Q: What does r2SCAN meta-GGA give for orthorhombic EuB2O3F2 (space group Pnc2)?
A: The volume per atom is 9.7 Å^3/atom.

Task: estimate the r2SCAN meta-GGA result for cubic ThTl3 (space group Pm-3m).
Answer: formation energy -0.24 eV/atom